Simulation summary

Task: estimate the PBEsol result for ordered Cd0.2Hg0.4Zn0.4Se [R3m] (R3m order with 25% unlike pairs).
Answer: ΔE relative to the R3m ordered structure (0% unlike pairs) -0.885 meV atom⁻¹